DFT results

Compound, Space group, System, measured, Functional, Remark, Result
LiSbTiSnO6, R3, -, -, LDA+U, -, reciprocal of the direction-averaged inverse hole effective mass 1.192 m₀
ordered Sn0.75Si0.25C, No. 215, -, -, r²SCAN, -, reciprocal of the direction-averaged inverse hole effective mass 0.491 m₀; G_VRH 108.8 GPa; Young's modulus (Voigt–Reuss–Hill average) 265.2 GPa; single-crystal elastic constant C11 254.5 GPa; single-crystal elastic constant C12 108.4 GPa; single-crystal elastic constant C44 142.2 GPa
Mg4SnSi3N8, R3m, -, -, PBE, doubtful, reciprocal of the direction-averaged inverse hole effective mass 1.572 m₀
beryllium aluminate, No. 11, -, -, r²SCAN, -, reciprocal of the direction-averaged inverse hole effective mass 2.325 m₀
ordered MoS1.5Te0.5, No. 8, "two-dimensional crystal, 1L", -, GLLB-SC, doubtful, reciprocal of the direction-averaged inverse hole effective mass 3.316 m₀
Bi4Sb2Te9, No. 8, -, -, r²SCAN+D4, -, reciprocal of the direction-averaged inverse hole effective mass 0.051 m₀
Ge2SSe, P21/m, -, -, LDA, -, reciprocal of the direction-averaged inverse hole effective mass 0.586 m₀
zinc tin oxide ZnSn2O3, No. 8, -, -, PBE, -, reciprocal of the direction-averaged inverse hole effective mass 1.112 m₀
TaInSrBaO6, No. 139, -, -, PBE, doubtful, reciprocal of the direction-averaged inverse hole effective mass 0.662 m₀
Bi4Se3SI4, No. 6, -, -, PBEsol, doubtful, reciprocal of the direction-averaged inverse hole effective mass 1.727 m₀
BaSrF4, R-3m, -, -, LDA, doubtful, reciprocal of the direction-averaged inverse hole effective mass 4.553 m₀
Zn3HgTe2Se2, No. 8, -, -, r²SCAN, -, reciprocal of the direction-averaged inverse hole effective mass 0.243 m₀; excess enthalpy over a mechanical mixture of Cm HgZn3Se4 and Cm HgZn3Te4 29.22 meV/atom
chalcopyrite silver aluminum telluride, -, -, -, PBE, -, reciprocal of the direction-averaged inverse hole effective mass 0.241 m₀
Sc2AlGaO6, Cm, -, -, SCAN, doubtful, reciprocal of the direction-averaged inverse hole effective mass 2.761 m₀
InTe, P63/mmc, -, "InTe (tetragonal, I4/mcm): hole mass 0.26 m_e", r²SCAN+D3(BJ), -, reciprocal of the direction-averaged inverse hole effective mass 0.196 m₀
B4N3P, No. 8, -, -, PBEsol, -, reciprocal of the direction-averaged inverse hole effective mass 0.317 m₀